DFT results

DFT-r2SCAN predicts that O substituting for F (site 4 of 5) in NaZr2VF11 (space group C2/m) (1 in 22) has a total spin magnetic moment of the cell of 5 μ_B and a largest atomic spin magnetic moment of 2.093 μ_B. AK13 predicts that the point defect V_Sb[0] in In4P3Sb (space group Pmm2) (32-atom supercell) has a total spin magnetic moment of the cell of 1 μ_B and a largest atomic spin magnetic moment of 0.133 μ_B. BLYP gives a neutral Sc vacancy (site 2 of 2) in YSc3Al2N6 (space group P2/m) (24-atom cell) (remark: doubtful) a total spin magnetic moment of the cell of 0.330 μ_B and a largest atomic spin magnetic moment of 0.044 μ_B. SCAN+rVV10 gives the point defect Vac_Mo[0] in V2WMoTe8 (space group P3m1) (48-atom supercell) (remark: doubtful) a total spin magnetic moment of the cell of 8 μ_B. DFT-r2SCAN predicts that the point defect Bi_S (next to 2 Cu) in RbGd2CuS4 (space group Cmcm) (1/16 substitution) (remark: doubtful) has a total spin magnetic moment of the cell of 56.33 μ_B and a largest atomic spin magnetic moment of 6.994 μ_B. TPSS gives the point defect Sb_Si in β-trisilicon tetranitride (1/12 substitution) (remark: doubtful: the moment doesn't fit the electron count, so bands are partly filled on this k-mesh) a total spin magnetic moment of the cell of 0.500 μ_B and a largest atomic spin magnetic moment of 0.106 μ_B. DFT-r2SCAN gives the point defect Ir_Ta in tantalum(V) oxide (space group Cmmm) (1/8 substitution) a total spin magnetic moment of the cell of 2 μ_B. WC gives the point defect Ag_In in wolframite indium orthoniobate (1/4 substitution) a total spin magnetic moment of the cell of 1.981 μ_B and a largest atomic spin magnetic moment of 0.683 μ_B. r2SCAN+rVV10 gives vanadium substituting for W (site 1 of 3) in W2SeTe3 (space group P-6m2) (1/12 substitution) (remark: doubtful) a total spin magnetic moment of the cell of 0.367 μ_B and a largest atomic spin magnetic moment of 0.615 μ_B. TASK predicts that a neutral Ba vacancy in BaAlSnH (space group P3m1) (36-atom cell) (remark: doubtful: the moment doesn't fit the electron count, so bands are partly filled on this k-mesh) has a total spin magnetic moment of the cell of 1.5 μ_B and a largest atomic spin magnetic moment of 0.164 μ_B. DFT-HSE06 predicts that the point defect N_i[0] in Fe4CoPd2Ni (space group P4/mmm) (32-atom supercell) has a total spin magnetic moment of the cell of 63.77 μ_B and a largest atomic spin magnetic moment of 3.399 μ_B. DFT-PBEsol predicts that the point defect Al_i[0] in BaSrAl4O8 (space group P-31m) (42-atom supercell) has a total spin magnetic moment of the cell of 1 μ_B and a largest atomic spin magnetic moment of 0.102 μ_B.